Simulation summary

EuPtAl2 in R3m
functional: HSE12s
calculated bandgap: 0.00 eV

Co3Rh3Pt2 in Pmm2, constrained to the Fe3Co3Pt2 lattice
functional: SOGGA
calculated bandgap: 0.00 eV

Ni3Cu2Al in C2/m
functional: EAM (force field)
remark: doubtful: the cell is unstable against strain in DFT
elastic stiffness c44: 26.97 GPa
Voigt-Reuss-Hill Poisson ratio ν_VRH: 0.386
longitudinal sound velocity v_l (polycrystalline): 4.300 km/s
polycrystalline transverse sound velocity: 1.850 km/s
Debye temperature from elastic constants: 268.0 K

Ir2Ta in Pnma
functional: SevenNet-0 (machine-learned potential)
frequency of the lowest Γ-point optical mode (negative values denote imaginary frequencies): 44.32 cm^-1